Simulation summary

missing O atom with H added, near the boundary of amorphous HfO2 on amorphous In2O3, 2.4 Å into the a-In2O3 from interface 1 | r2SCAN meta-GGA (remark: one site in one model; a lower structure may be missing; the passivant doesn't stay bonded at the defect; includes a wider rearrangement of the stack; not checked against measurements) | H binding energy relative to interstitial H 4.9 Å into a-In2O3, positive if bound, EF at the VBM of a-In2O3 -0.76 eV | E_bind (> 0 if bound) relative to interstitial H 4.9 Å into amorphous In2O3, EF at mid-gap (a-In2O3) -0.76 eV | energy to release H to an interstitial site 4.9 Å into amorphous In2O3, Fermi level at the CBM of amorphous In2O3 -0.76 eV